formula & symmetry & system & theory & remark & result \\
\hline
3C-SiC & F$\bar{4}$3m, cubic & boron–boron complex (B$_\text{C}$–B$_\text{Si}$), 3C polytype, charge +1, spin 1/2, about Cs symmetry, nucleus: B with 3 C at 1.64 Å, part of the defect, 2.51 Å from the atom with the most spin & PBEsol on HSE06 geometries & probably depends on the cell's size & isotropic hyperfine parameter a for ¹¹B -1.50 MHz; dipolar hyperfine coupling T of ¹¹B (A∥ = a$_{iso}$ + 2T) -0.42 MHz; ¹¹B quadrupolar coupling constant C$_{Q}$ 3.53 MHz; atomic spin population (Voronoi partitioning) 0.004 electrons \\
(2×2)-O/Ru(0001) (0.25 ML, hcp hollow) & - & F atom (bonded to S; one of 2 alike) of intact adsorbed SF4, coverage 0.99 per nm² & r2SCAN ΔSCF on r2SCAN+rVV10 geometries & its lab check passed, but had no case like this; at best metastable, as a reacted form is lower; a bond of the surface opens & F 1s BE (vs. E$_{F}$, one-point calibration to experiment) 684.82 eV \\
Mg/Zn(0001) (single adatom, B step, triangular microfacet) & - & - & r2SCAN+rVV10 & - & minimum Zn distance at the step's foot 2.71 Å; Bader atomic charge at the step foot 1.32 e; magnitude of the Hirshfeld spin moment at the step's foot 0.00 μB \\
pristine ($\bar{1}$11) facet of m-ZrO$_{2}$ & - & C atom (in C2H5; bonded to 3 H and C, and to Zr of the surface) of the adsorbed product of the step ZnEt* → Zn* + Et* (earlier: ZnEt2 dissociates at its bond to Et), coverage 0.75 per nm² & HSE06 ΔSCF on r2SCAN+rVV10 geometries & its lab check passed, but had no case like this; the product may have lower forms & binding energy E$_{b}$ of the carbon 1s level with respect to the vacuum level of the surface without adsorbates (calibrated to one measured line) 289.56 eV \\